Calculated properties

crystal	space group	method	result
Li₄Mg₂ON₂	P3m1, #156	mBJ	computed excess of the least direct gap over the band gap in mBJ 0.00 eV
KAgO	I4/mmm, #139	r²SCAN+rVV10	largest Brillouin figure n⁷p²/ρv 289 10⁻⁹ m² s/kg; change of the mean refractive index with pressure 18.10 10⁻³ per GPa; largest stress-optic coefficient 14.5 per TPa; largest acousto-optic figure of merit for longitudinal sound 16.96 10⁻¹⁵ s³/kg